DFT results

Calculations on the 180° domain wall on (100) in polar orthorhombic (Pca21) HfO2 (tetragonal pattern unchanged across the wall, polar layers staggered by half a cell, nonpolar axes a and b strained by 0% and -3%, respectively) with r2SCAN+rVV10 yield a mean bond distance around Hf atoms in the domain interior of 2.131 Å, a d_mean(Hf) at the domain wall of 2.140 Å and a mean Hf bond length at the transition state for domain-wall motion of 2.124 Å.